Sr2ZrHfO6 (space group Cm) by SevenNet-l3i5 (machine-learned potential) (remark: doubtful) → formation energy from the elements -3.28 eV/atom
Hf2Zr3N5 (space group I4/mmm) by GGA-PBE → formation energy from the elements -1.76 eV/atom
SbBP2 (space group P-3m1) by rev-vdW-DF2 → formation energy from the elements 0.04 eV/atom
LiHgB2C2 (space group P-3m1) by MACE-MPA-0 (machine-learned potential) (remark: doubtful: it relaxed to a cell whose proportions differ from the given one's by over 8%) → formation energy from the elements 0.01 eV/atom
Hg2Zn4Se3Te3 (space group P3m1) by GGA-PBEsol → formation energy from the elements -0.37 eV/atom
Sc4InN5 (space group R-3m) by DFT-LDA (remark: doubtful: it includes the strain energy of another functional's geometry) → formation energy from the elements -1.85 eV/atom
BaCaF4 (space group R-3m) by PBE+D3(BJ) → formation energy from the elements -4.05 eV/atom
SnMoSSe3 (space group P3m1) by MACE-MPA-0 (machine-learned potential) (remark: doubtful: it includes the strain energy of another functional's geometry) → formation energy from the elements -0.26 eV/atom
Hf3W3CN5 (space group P3m1) by revTPSS (remark: doubtful: it includes the strain energy of another functional's geometry) → formation energy from the elements -0.80 eV/atom
Co2Pt3Ni3 (space group Pmmm) by GGA-PBEsol → formation energy from the elements -0.06 eV/atom
InGaSSe (space group Cm) by DFT-LDA (remark: doubtful: it includes the strain energy of another functional's geometry) → formation energy from the elements -0.53 eV/atom
Cs3Cl2I (space group P-6m2) by MACE-MPA-0 (machine-learned potential) → formation energy from the elements -1.90 eV/atom
Cd5Zn2O7 (space group C2/m) by SevenNet-l3i5 (machine-learned potential) → formation energy from the elements -1.07 eV/atom
K2TaNbO6 (space group Amm2) by GGA-PBEsol → formation energy from the elements -2.46 eV/atom
SnSi5Ge5C (space group Cm) by DFT-LDA (remark: doubtful: it includes the strain energy of another functional's geometry) → formation energy from the elements 0.12 eV/atom
In2AgSn (space group P4/mmm) by GGA-PBEsol (remark: doubtful: it includes the strain energy of another functional's geometry) → formation energy from the elements 0.01 eV/atom
NaLiNb2O6 (space group R3) by GGA-PBEsol (remark: doubtful: it includes the strain energy of another functional's geometry) → formation energy from the elements -2.59 eV/atom
MoSTe (space group R3m) by r²SCAN+rVV10 (remark: doubtful: it includes the strain energy of another functional's geometry) → formation energy from the elements -0.62 eV/atom
IrCo2Ag (space group P4/mmm) by MS2 (remark: doubtful: it includes the strain energy of another functional's geometry) → formation energy from the elements 0.21 eV/atom
ZrTi2Ta2N5 (space group R3m) by PET-MAD-S 1.6 (machine-learned potential) → formation energy from the elements -1.58 eV/atom
PdCo2Si6 (space group P-3m1) by PET-OMat-S (machine-learned potential) → formation energy from the elements -0.38 eV/atom
Dy10FeGa3 (space group P6_3/mmc) by GGA-PBE → formation energy from the elements -0.29 eV/atom
LuFeAl2O6 (space group R32) by GGA-PBE (remark: not the ground state) → formation energy from the elements -2.61 eV/atom
La2VO5 (space group I4/m) by PBE+U → formation energy from the elements -3.33 eV/atom